DFT results

Task: estimate the r²SCAN result for Ba₁₃Sr₃ in Amm2.
Answer: elastic constant (C44) 5.9 GPa, elastic constant (C55) 5.3 GPa and elastic constant (C66) 5.9 GPa

Task: estimate the r²SCAN result for La₇NiRh₄ in Cm.
Answer: elastic constant (C11) 85.5 GPa, elastic constant (C12) 49.5 GPa, elastic constant (C13) 38.7 GPa, elastic constant (C22) 88.7 GPa, elastic constant (C23) 39.4 GPa and elastic constant (C33) 77.9 GPa

Q: What does r2SCAN+rVV10 give for RuBrF4 in P1?
A: The magnetic moment is 0.00 μB/atom.

Task: estimate the r²SCAN result for NaBa3Ir2O9 in P63/mmc.
Answer: field gradient Vzz (Na) 0.166 ×10²¹ V/m², field gradient's asymmetry (Na) 0.00, quadrupole coupling size (Na) 0.417 MHz and highest NQR line (Na) 0.209 MHz